First-principles data

| Crystal | Space group | System | Functional | Remark | Result |
|---|---|---|---|---|---|
| 3C-SiC | F-43m | B on Si's site next to B on Si's site, 3C polytype, charge -1, spin 1/2, about Cs symmetry, nucleus: Si with 4 C at 1.87 to 1.90 Å, 1.87 Å from the atom with the most spin, mean of 2 alike | HSE06 | - | spin density integrated over the atom's Voronoi cell 0.011 electrons; l = 0 projected spin population in the atom's PAW sphere -0.003 electrons; spin-up minus spin-down p occupation in the atom's PAW sphere -0.006 electrons; d contribution to the site's PAW-sphere spin magnetisation 0.011 electrons |
| hexagonal La2O3 | - | complex formed by the O self-interstitial and a Zr-for-La substitution, charge +2, spin 1/2, about C1 symmetry, nucleus: La with 8 O at 2.30 to 2.88 Å, 2.88 Å from the atom with the most spin | HSE06 | - | spin density integrated over the atom's Voronoi cell -0.005 electrons; spin-up minus spin-down p occupation in the atom's PAW sphere -0.001 electrons; d contribution to the site's PAW-sphere spin magnetisation -0.003 electrons |
| monoclinic HfO2 | P21/c, No. 14 | complex formed by a Ba-for-Hf substitution and a Ba-for-Hf substitution, charge -1, spin 1/2, about C1 symmetry, nucleus: Hf with 7 O at 2.07 to 2.32 Å, 3.79 Å from the atom with the most spin | HSE06 | this charge is never the stable one | spin density integrated over the atom's Voronoi cell 0.010 electrons; spin-up minus spin-down p occupation in the atom's PAW sphere 0.002 electrons; d contribution to the site's PAW-sphere spin magnetisation 0.008 electrons |
| β-Ga2O3 | C2/m, No. 12 | complex formed by a Li-for-Ga substitution and a Cl-for-O substitution, charge 0, spin 1/2, on the Ga site with 4 O at a mean 1.84 Å and the O site with 3 Ga at a mean 1.91 Å, about C1 symmetry, nucleus: Ga with 4 O at 1.83 to 1.86 Å, 3.28 Å from the atom with the most spin | HSE06 | - | spin density integrated over the atom's Voronoi cell -0.002 electrons; l = 0 projected spin population in the atom's PAW sphere -0.001 electrons; spin-up minus spin-down p occupation in the atom's PAW sphere -0.002 electrons; d contribution to the site's PAW-sphere spin magnetisation 0.001 electrons |
| zinc-blende GaP | F-43m | Mg on Ga's site next to a vacancy of P, charge -3, spin 1/2, about Cs symmetry, nucleus: P with 3 Ga at 2.33 to 2.34 Å and 1 Mg at 2.59 Å, 4.28 Å from the atom with the most spin, mean of 2 alike | PBEsol on HSE06 geometries | - | spin density integrated over the atom's Voronoi cell 0.010 electrons |
| ordered Hf0.5Zr0.5O2 | Pc, No. 7 | complex formed by a W-for-Hf substitution and a C-for-O substitution, polar orthorhombic phase, Hf and Zr in alternate (001) planes, charge +1, spin 1/2, on the O site with 2 Hf and 1 Zr at a mean 2.11 Å, about C1 symmetry, nucleus: Zr with 6 O at 2.03 to 2.26 Å and 1 C at 2.36 Å, 2.36 Å from the atom with the most spin | PBEsol on HSE06 geometries | this charge is never the stable one | spin density integrated over the atom's Voronoi cell -0.001 electrons |
| zircon-type HfSiO4 | - | complex formed by a Si-on-Hf antisite defect and a Si-on-Hf antisite defect, charge +1, spin 1/2, about C1 symmetry, nucleus: Si with 4 O at 1.60 to 1.71 Å, part of the defect, 7.07 Å from the atom with the most spin | r²SCAN on HSE06 geometries | - | spin density integrated over the atom's Voronoi cell 0.000 electrons |
| monoclinic ZrO2 | P21/c | Cr on Zr's site, charge -1, spin 3/2, about C1 symmetry, nucleus: Zr with 7 O at 2.05 to 2.31 Å, 3.3 Å from the atom with the most spin | HSE06 | - | spin density integrated over the atom's Voronoi cell 0.004 electrons; l = 0 projected spin population in the atom's PAW sphere 0.001 electrons; d contribution to the site's PAW-sphere spin magnetisation 0.003 electrons |
| C-type Y2O3 | - | complex formed by a Zr-for-Y substitution and an Al-for-Y substitution, charge 0, spin 1/2, on the Y site with 6 O at a mean 2.28 Å and the Y site with 6 O at a mean 2.28 Å, about C1 symmetry, nucleus: Y with 6 O at 2.26 to 2.34 Å, 3.85 Å from the atom with the most spin | DD-PBE0 on HSE06 geometries | - | spin density integrated over the atom's Voronoi cell 0.085 electrons |
| diamond cubic Si | Fd-3m, No. 227 | complex formed by a substitutional S atom and a substitutional Ge atom, charge +1, spin 1/2, about C3v symmetry, nucleus: Si with 4 Si at 2.35 to 2.36 Å, 5.76 Å from the atom with the most spin, mean of 3 alike | DD-PBE0 on HSE06 geometries | - | spin density integrated over the atom's Voronoi cell 0.016 electrons |
| rutile SnO2 | P42/mnm | Cr on Sn's site, charge -1, spin 3/2, about D2h symmetry, nucleus: Cr with 6 O at 2.02 to 2.03 Å, part of the defect and with the most spin | HSE06 | - | spin density integrated over the atom's Voronoi cell 2.877 electrons; l = 0 projected spin population in the atom's PAW sphere 0.024 electrons; spin-up minus spin-down p occupation in the atom's PAW sphere 0.025 electrons; d contribution to the site's PAW-sphere spin magnetisation 2.839 electrons |
| wurtzite AlN | - | Pt-for-Al substitution, charge -1, spin 1, about Cs symmetry, nucleus: Pt with 4 N at 2.11 to 2.17 Å, part of the defect and with the most spin | HSE06 | - | spin density integrated over the atom's Voronoi cell 1.150 electrons; l = 0 projected spin population in the atom's PAW sphere 0.004 electrons; spin-up minus spin-down p occupation in the atom's PAW sphere 0.028 electrons; d contribution to the site's PAW-sphere spin magnetisation 0.968 electrons |
| diamond-cubic Ge | Fd-3m, No. 227 | substitutional Au atom, at the measured lattice, charge -2, spin 1/2, about Cs symmetry, nucleus: Ge with 3 Ge at 2.43 to 2.46 Å and 1 Au at 2.45 Å, with the most spin | HSE06 | sensitive to the k-mesh | spin density integrated over the atom's Voronoi cell 0.200 electrons; l = 0 projected spin population in the atom's PAW sphere 0.027 electrons; spin-up minus spin-down p occupation in the atom's PAW sphere 0.097 electrons |
| diamond (C) | - | substitutional vanadium atom, charge 0, spin 1/2, about D2d symmetry, nucleus: V with 12 C at 1.81 to 2.58 Å, part of the defect and with the most spin | HSE06 | - | spin density integrated over the atom's Voronoi cell 0.914 electrons; l = 0 projected spin population in the atom's PAW sphere 0.010 electrons; spin-up minus spin-down p occupation in the atom's PAW sphere -0.003 electrons; d contribution to the site's PAW-sphere spin magnetisation 0.933 electrons |
| beta-Si3N4 | P63/m, No. 176 | Re-for-Si substitution, charge 0, spin 1/2, about Cs symmetry, nucleus: Si with 4 N at 1.71 to 1.75 Å, 2.98 Å from the atom with the most spin, mean of 2 alike | PBEsol on HSE06 geometries | - | spin density integrated over the atom's Voronoi cell 0.005 electrons |
| cubic GaAs | - | W interstitial, charge +1, spin 1/2, about C3v symmetry, nucleus: W with 4 Ga at 2.57 to 2.74 Å and 6 As at 2.78 to 2.89 Å, part of the defect and with the most spin | r²SCAN on HSE06 geometries | - | spin density integrated over the atom's Voronoi cell 0.705 electrons |